Calculated properties

Ba₃N₈NpRe₂ (P3̄m1, no. 164) by DFT (r2SCAN) -> distance between the nearest rhenium and nitrogen atoms 1.75 Å, distance between the nearest neptunium and nitrogen atoms 2.31 Å, distance between the nearest barium and nitrogen atoms 2.58 Å
chalcopyrite AlCuS₂, Gd_Cu defect, under the most favorable growth conditions for the defect by r2SCAN with HSE06 band edges -> defect formation energy ΔHD,q (q = +2, EF = EV) 0.23 eV
orthorhombic AuSn₄(001) grown on TaN(101̄0) (P6̄2m) by r2SCAN+rVV10 -> work of separation W_sep 2.29 J/m2, minimum interfacial distance 2.28 Å, CPD -0.33 eV
Ga₄MnSc (Pmma, no. 51) by DFT (r2SCAN) -> Drude plasma frequency 2.82 eV, Fermi velocity vF (rms) 3.61 ×10⁵ m/s, ρλ 24.6 ×10⁻¹⁶ Ω m², lowest free-carrier plasma energy 2.31 eV, maximum Drude plasma frequency 3.19 eV, ρ0λ along the best axis 21.7 ×10⁻¹⁶ Ω m²
MnPt₃Rh (Cmcm, no. 63) by DFT (r2SCAN) -> principal EFG component Vzz at the Rh site -0.97 ×10²¹ V/m²
CaGa₂Ir₂Mg (P3̄m1, no. 164) by DFT (r2SCAN) -> principal EFG component Vzz at the Ir site 0.38 ×10²¹ V/m², electric field gradient asymmetry η at the iridium nucleus 0.00, size of the Ir NMR quadrupolar coupling CQ 7.49 MHz, position of the highest-frequency peak in the iridium NQR spectrum 3.74 MHz
CuAu2Te4 (C2/m) by DFT (r2SCAN) -> size of the Au NMR quadrupolar coupling CQ 27.4 MHz, position of the highest-frequency peak in the gold NQR spectrum 14.2 MHz
AlHfPt₆ (P4/mmm, no. 123) by DFT (r2SCAN) -> principal EFG component Vzz at the Hf site 0.58 ×10²¹ V/m², size of the Hf NMR quadrupolar coupling CQ 47.0 MHz, position of the highest-frequency peak in the hafnium NQR spectrum 10.1 MHz
sulvanite (Cu₃S₄V), Cuᵢ defect by r2SCAN with HSE06 band edges -> acceptor level (0/1-) above Ev 1.82 eV, acceptor level (0/1-) below Ec 0.22 eV
Si₃N₄(101̄0) (α-silicon nitride type)/Nb(110) interface by r2SCAN+rVV10 (remark: this method failed its lab check) -> work of separation W_sep 3.09 J/m2, work of adhesion Wad (at most 2γ_metal) 3.09 J/m2, equilibrium contact angle 75 degrees
Sr2ZnN2 (I4/mmm), Eu on Sr's site, in the growth that favours it most by r2SCAN with HSE06 band edges (remark: further charges may be stable) -> formation energy with the Fermi level at midgap 0.03 eV
chalcopyrite CuInTe₂, cell and ions relaxed in r2SCAN+rVV10 by G0W0 from r2SCAN, plus r2SCAN's shift by spin-orbit coupling -> calculated Eg 0.78 eV [measured: band gap = 0.95 eV (chalcopyrite, 298 K)]
Cu₂IrO₆Zn (R3, no. 146) by DFT (r2SCAN) -> electronic density of states N(EF) with SO coupling 0.12 per eV per atom
AgCuSiTe₄Zn (I4̄, no. 82), P_Si defect by hybrid DFT (HSE06) -> donor level (1+/0) above Ev 0.36 eV, donor level (1+/0) below Ec 0.62 eV, acceptor level (0/1-) above Ev 0.77 eV, acceptor level (0/1-) below Ec 0.21 eV
CoCsO₂ (Cmce, no. 64) by DFT (r2SCAN) -> lowest spin-wave speed c_min 1.5 km s⁻¹
In₂O₅Ti (Pnma, no. 62), Inᵢ defect by r2SCAN with HSE06 band edges (remark: further charges may be stable) -> transition level (3+/1+) below Ec 0.17 eV